| crystal | symmetry | case | theory | remark | result |
|---|---|---|---|---|---|
| TiMn4Mo | F-43m, #216 | - | DFT-PBEsol | - | longitudinal sound speed in the polycrystalline material 6.797 km s⁻¹; speed of sound (shear waves, polycrystal) 3.222 km s⁻¹; Θ_D (elastic) 470.6 K |
| BiSbSeTe2 | C2, #5 | - | SevenNet-l3i5 (machine-learned potential) | doubtful: it relaxed to a cell whose proportions differ from the given one's by over 8% | volume 35 Å³/atom |
| Ba2Cu2AsSbF2 | P4mm, #99 | - | DFT-r2SCAN | - | lattice parameter along the a axis 4.326 Å; lattice parameter c 9.262 Å; mass per unit volume 6.096 g/cc; average nearest-neighbor distance 2.564 Å; minimum distance from F to its nearest neighbors 2.629 Å; longest F bond length in the first coordination shell 2.661 Å |
| GeSi5 | P2/c, #13 | - | OFR2 | - | calculated electronic band gap 0.6 eV |
| WCr2PtC | P4/mmm, #123 | under biaxial strain of -0.5% in the (001) plane | HISS | - | DOS within ~0.4 eV of E_F 0.319 states/eV per atom; maximum atom-resolved spin moment 2.481 Bohr magnetons; energy relative to the unstrained structure 1.004 meV per atom; mean in-plane stress σ_∥ (positive = tensile) -2.577 GPa |
| TlBiF6 | R-3 | - | DFT-HSE06 | doubtful: it includes the strain energy of another functional's geometry | ΔH_f -1.9 eV per atom |
| Ag3TaS3Te | R3m, #160 | - | DFT-HSE06 | - | calculated min. direct gap 3.078 eV; hole effective mass (harmonic mean over directions) 0.684 m_0 |
| TiNb11 | Immm | - | DFT-PBEsol | - | DOS within ~0.4 eV of E_F 1.431 states/eV per atom |
| Cu3TeO3F3 | R3, #146 | - | r²SCAN+rVV10 | - | volume 12 Å³/atom |
| PbGeS3 | P-31m | - | vdW-DF | doubtful | DOS within ~0.2 eV of E_F 0.536 states/eV per atom |
| SrMnSb2 | P4/nmm, #129 | under biaxial strain of +1.5% in the (001) plane | HISS | - | net spin moment 0.0 μB/atom |
| CsK2I3 | P-3m1, #164 | - | vdW-DF-cx | - | Hill-averaged shear modulus G_H 5.48 GPa; Hill Young's modulus E_H 14.22 GPa; C11 18.58 GPa; C12 6.02 GPa; C13 10.02 GPa |
| PbMgSeTe | P2/m, #10 | - | vdW-DF2 | - | calculated electronic band gap 0.5 eV |
| SbAs3Te6 | P21/m, #11 | - | DFT-r2SCAN | - | lattice parameter along the a axis 12.14 Å; cell parameter along the b axis 4.104 Å; lattice parameter c 13.65 Å; mass per unit volume 5.646 g/cc; average nearest-neighbor distance 2.735 Å; interaxial angle β in the conventional cell 105.9 ° |
| VMoB2 | Pm, #6 | - | PBEsol+DMFT | - | largest screened d-shell local moment in the paramagnetic phase 0.150 Bohr magnetons; largest instantaneous d-shell magnetic moment 1.764 Bohr magnetons; quasiparticle mass enhancement factor m*/m_b 1.153 |
| LiBiO2 | P63/mmc, #194 | - | DFT-r2SCAN | - | m_e* 0.42 m_0 |